Simulation summary

Formula & Symmetry & Case & Theory & Remark & Result \\
\hline
reaction of gaseous Mo(PF$_3$)$_6$ with 2 SiH$_4$(g) to give solid MoSi$_2$, 6 PF$_3$(g) and 4 H$_2$(g) & - & - & rev-vdW-DF2 & this method missed its lab check, putting depositions too far uphill & ΔE$_{elec}$ of reaction 1.24 eV; Gibbs free energy of reaction at 200 °C and 1 bar partial pressure of each gas -4.14 eV; Gibbs free energy of reaction at 300 °C and 1 bar partial pressure of each gas -5.15 eV; Gibbs free energy of reaction at 400 °C and 1 bar partial pressure of each gas -6.15 eV \\
solid Zr2(NMe2)6I2 & - & molecular crystal in the P-1 structure, primitive cell of 2 formula units & rev-vdW-DF2 & - & mean bond length ⟨d(Zr–I)⟩ 2.938 Å; mean bond length ⟨d(Zr–N)⟩ 2.161 Å; mean bridged Zr-Zr distance 3.507 Å; closest intermolecular H···H contact 2.10 Å; intermolecular d$_{min}$(C···H) 2.88 Å; intermolecular d$_{min}$(I···H) 3.16 Å \\
Al2Ca & Fd-3m & off-center Cl on Al's site & r2SCAN + defect scattering theory & not checked against measurements & dilute-limit defect resistivity per at.% 19.7 μΩ cm per at.% \\
originally adsorbate-free Si(100) with buckled dimer rows in p(2×2) order, with 8.5 Br nm⁻² added by adsorption & - & reaction Br(g) → Br(surface), simulation cell with a 1.18 nm² cross-section parallel to the surface & rev-vdW-DF2//r2SCAN+rVV10 & r2SCAN+rVV10 missed its lab check on metals; a rebuilt layer, which a real surface needn't reach & mean reaction energy between zero coverage and this coverage -3.07 eV \\